Simulation summary

Crystal; Symmetry; System; Functional; Result
orthorhombic niobium iridium sulfide NbIrS4; Pmn21; (013) slab, S-terminated, with S, NbS (out of Nb2S), a half-occupied layer of S, S, IrS (out of IrS2), Nb, S and Ir2S2 beneath and, on the other side, S-terminated, with S (out of IrS2), a half-occupied layer of S, Nb (out of Nb2S), S, IrS, NbS and S beneath; r2SCAN+rVV10; "average surface energy 0.34 J/m2; average of the principal surface stresses (mean of both faces, tension positive) 0.4 N/m"
AgTeO3; P21/m; O vacancy, site 4f at 0.26 0.06 0.72; r2SCAN with HSE06 band edges; "zero-phonon line for electron capture in charge state -1 1.43 eV; lattice relaxation energy for electron capture by the -1 charge state 1.06 eV; average phonon energy ⟨ħω⟩ for electron trapping at a defect of charge -1 46 meV; classical barrier for nonradiative electron capture in the -1 charge state 0.03 eV"
cubic intermetallic RuRhZnSn; F-43m; (100) slab, terminated by a half-occupied layer of RuRh, with ZnSn beneath; r2SCAN meta-GGA; surface energy 2.25 J/m2
monoclinic BaN6; P21/m; (011) slab, terminated by 4 N, with N beneath, from the bulk band edges; r2SCAN meta-GGA; ionization energy 6.31 eV